Crystal	System	Method	Remark	Result
N_O defect near the interface between amorphous Al₂O₃ and the amorphous InGaZn₄O₇ beneath it	d_int = 6.4 Å (in a-InGaZn₄O₇, from interface #1)	TASK	one site in one model; a metastable level in HSE06; the glass itself may hold the carrier; the same calculation in HSE06 missed its lab check	transition level above valence band of amorphous InGaZn4O7 (0/-1) 0.18 eV
near-interfacial O_i defect in an a-HfO₂/a-InGaZn₄O₇ stack	inside the amorphous HfO₂ film, 4.3 Å off interface 1, +2 state bonded to 2 hafnium and 1 oxygen, -2 state bonded to 3 hafnium	HSE06 hybrid DFT	one site in one model; one charge is only metastable; the glass itself may hold the carrier; not converged with the cell's size; this method missed its lab check	transition level above valence band of amorphous InGaZn4O7 (0/-1) 2.57 eV; transition level below conduction band of amorphous InGaZn4O7 (0/-1) -0.10 eV; transition level above valence band of amorphous HfO2 (0/-1) 2.40 eV; transition level below conduction band of amorphous HfO2 (0/-1) 3.16 eV